Simulation summary

Calculations on AcCu2BaO5 (#123) (temperature: 300) with PET-OMat, anharmonic (SCPH), static frequency at 300 K, on a structure that the potential relaxed and DFT didn't yield a static frequency of the lowest-lying zone-centre optic mode at 300 K by SCPH with a machine-learning interatomic potential of 39 1/cm. With PET-OMAD, anharmonic (SCPH), static frequency at 300 K, on a structure that the potential relaxed and DFT didn't, we obtain for CsKPt3Se4 (Fmm2) (temperature: 300) a static frequency of the lowest-lying zone-centre optic mode at 300 K by SCPH with a machine-learning interatomic potential of 46 1/cm.